Computed values

| formula | space group | functional | modulus of rigidity (G) [GPa] | Young's modulus (Y) [GPa] | Poisson's ratio | ρ_calc [g/cm³] | bulk modulus [GPa] | universal anisotropy index A^U |
|---|---|---|---|---|---|---|---|---|
| Sc4AsSe4 | I4/m | r2SCAN meta-GGA | 46.2 | 113 | 0.22 | 4.69 | 66.4 | 0.36 |
| Li4SeO5 | C2/c | r2SCAN meta-GGA | 43.3 | 109 | 0.26 | 3.23 | 74.9 | 1.5 |
| Te2Se | P63/mmc | r2SCAN+rVV10 | 26.2 | 68.6 | 0.31 | 6.51 | 56.1 | 1.9 |
| MgSnAsP | I212121 | r2SCAN+rVV10 | 26.7 | 69.6 | 0.30 | 3.97 | 59.3 | 0.81 |